Computed values

ωB97M-V//ωB97X-D3(BJ) gives the gas-phase abstraction Al(CH3)2Cl + CF3 → Al(CH2)(CH3)Cl + CHF3 an enthalpy change of the reaction at 298 K of -31.2 kJ mol⁻¹, a Gibbs free energy change for the reaction at 100 °C and 1 bar of -29.5 kJ mol⁻¹, a Gibbs free energy change for the reaction at 200 °C and 1 bar of -29.5 kJ mol⁻¹, a Gibbs free energy change for the reaction at 300 °C and 1 bar of -29.6 kJ mol⁻¹ and a Gibbs free energy change for the reaction at 400 °C and 1 bar of -29.7 kJ mol⁻¹.

PW6B95-D3(BJ)//ωB97X-D3(BJ) predicts that the gas-phase addition reaction of VOCl₃ with Si₂H₆ giving V(SiH₃O)(SiH₃)Cl₃ (remark: not checked against measurements; a species has a lower, rearranged form) has an enthalpy change of the reaction at 298 K of -37.2 kJ mol⁻¹.

r²SCAN-D4//ωB97X-D3(BJ) gives the exchange reaction RuHCl(CO)₃(g) + BH₃(g) → RuH₂(CO)₃(g) + BH₂Cl(g) (remark: not checked against measurements) an enthalpy change of the reaction at 298 K of -10.6 kJ mol⁻¹.

CCSD(T)//ωB97X-D3(BJ) gives the bimolecular oxidative-addition reaction between NiCl₂(g) and SiH₂Cl₂(g) producing Ni(SiH₂Cl)Cl₃(g) (remark: the same calculation in ωB97M-V missed its lab check on transition metals' reaction enthalpies; a large T1 diagnostic; a species has a lower, rearranged form; an atom bridges the metal and another atom in the product; a species is a high-lying quintet, not what would really form) an enthalpy change of the reaction at 298 K of 310.6 kJ mol⁻¹.

CCSD(T)//ωB97X-D3(BJ) predicts that the gas-phase insertion WCl5 + SiHCl → W(SiHCl2)Cl4 (remark: the same calculation in ωB97M-V missed its lab check on transition metals' reaction enthalpies; strong spin-orbit coupling is left out; the bond is only partly broken in the product) has an enthalpy change of the reaction at 298 K of -214.2 kJ mol⁻¹.

CCSD(T)//ωB97X-D3(BJ) gives the protolytic elimination of HCl from MoCl₂F₃ + HF to form MoClF₄ in the gas phase (remark: the same calculation in ωB97M-V missed its lab check on transition metals' reaction enthalpies) an enthalpy change of the reaction at 298 K of -1.7 kJ mol⁻¹.

PW6B95-D3(BJ)//ωB97X-D3(BJ) predicts that the bimolecular oxidative-addition reaction between MoBr₄(g) and CH₄(g) producing MoH(CH₃)Br₄(g) (remark: the same calculation in ωB97M-V missed its lab check on transition metals' reaction enthalpies) has an enthalpy change of the reaction at 298 K of 207.6 kJ mol⁻¹.

ωB97M-V//ωB97X-D3(BJ) gives the gas-phase reaction between Sb(N(CH₃)₂)3 and BH₃ that forms SbH(N(CH₃)₂)2 and BH₂N(CH₃)₂ (remark: not checked against measurements) an enthalpy change of the reaction at 298 K of -153.2 kJ mol⁻¹, a Gibbs free energy change for the reaction at 100 °C and 1 bar of -161.1 kJ mol⁻¹, a Gibbs free energy change for the reaction at 200 °C and 1 bar of -163.5 kJ mol⁻¹, a Gibbs free energy change for the reaction at 300 °C and 1 bar of -165.8 kJ mol⁻¹ and a Gibbs free energy change for the reaction at 400 °C and 1 bar of -168.1 kJ mol⁻¹.

r²SCAN-D4//ωB97X-D3(BJ) predicts that the exchange reaction WHBr₄(g) + AlH₃(g) → WH₂Br₃(g) + AlH₂Br(g) (remark: not checked against measurements; strong spin-orbit coupling is left out) has an enthalpy change of the reaction at 298 K of -73.8 kJ mol⁻¹.

r²SCAN-D4//ωB97X-D3(BJ) gives the gas-phase reaction Cu(iPrNC(CH3)NiPr) + TiCl₄ ⟶ CuCl + Ti(iPrNC(CH3)NiPr)Cl₃ (iPr-amd: N,N'-diisopropylacetamidinate) (remark: not checked against measurements) an enthalpy change of the reaction at 298 K of -56.9 kJ mol⁻¹.

PBE0-D3(BJ)//ωB97X-D3(BJ) gives the gas-phase oxidative addition IrCp + HCl → IrHCpCl (remark: the same calculation in ωB97M-V missed its lab check on transition metals' reaction enthalpies; strong spin-orbit coupling is left out) an enthalpy change of the reaction at 298 K of -343.0 kJ mol⁻¹.

PW6B95-D3(BJ)//ωB97X-D3(BJ) gives the formation of Al(CH₃)₂ and GeH₃Cl from Al(CH₃)₂Cl and GeH₃ via gas-phase abstraction an enthalpy change of the reaction at 298 K of 101.2 kJ mol⁻¹.